Calculations on the (100) face of Fe₂CoNi₃ in Cmmm, orthorhombic (3.5 Å film) with r²SCAN+rVV10 (remark: doubtful: it includes the strain energy of another functional's geometry) yield a surface energy of 2.83 J/m².
Calculations on Na substituting for Ca in CaZnIn5 in P4/mmm (1 in 4) with DFT-HSE06 yield a substitution energy of 1.07 eV.
Calculations on a 2D sheet of PtTeCl₂ in P-1, triclinic (4 layers) with DFT-r2SCAN yield an ionization potential of 7.02 eV.
With rSCAN, we obtain for the (11-20) face of Pb₅STe₄ in R-3m, rhombohedral (9.0 Å film) an ionization potential of 4.96 eV.
Calculations on the P(N) defect (next to 6 Ti) in VTiCN in R3m, rhombohedral (1 in 8) with DFT-r2SCAN yield a substitution energy of 4.28 eV.
Calculations on Pd₃PtP₂Te₆ in P-3m1, trigonal with HSE12 yield a density of states within about 0.4 eV of the Fermi level of 0.271 states/eV per atom.
With DFT-PBEsol, we obtain for ZrV2Ga4 in I4/mmm a density of states within about 0.4 eV of the Fermi level of 0.481 states/eV per atom.
Calculations on Mg₅AgSn₄ in P4/mmm, tetragonal with DFT-r2SCAN yield a lattice constant a of 3.357 Å and a lattice constant c of 19.90 Å.
Calculations on Sb₂S₂Te in R3m, rhombohedral with SevenNet-0+D3(BJ) (machine-learned potential) yield a volume of 26.3 Å³ per atom.
Calculations on the neutral V(Zn) defect (site 1 of 3) in Cd₂Zn₃SSe₄ in R3m, rhombohedral (30-atom cell) with r²SCAN+D3(BJ) (remark: doubtful: the moment doesn't fit the electron count, so bands are partly filled on this k-mesh) yield a calculated widest gap near the Fermi level of 1.335 eV and a calculated gap between filled and empty levels of 0.000 eV.
Calculations on a neutral Se-on-Pb antisite in Pb2SeTe in I41/amd (32-atom cell) with DFT (LDA) (remark: doubtful: the moment doesn't fit the electron count, so bands are partly filled on this k-mesh) yield a net spin moment of the cell of 1 μB and a largest spin moment on one atom of 0.418 μB.
Calculations on the Al(Si) defect in Ni₆SiS₂ in I4mm, tetragonal (1 in 4) with r²SCAN+SOC (remark: doubtful: it includes the strain energy of another functional's geometry) yield a substitution energy of -0.23 eV.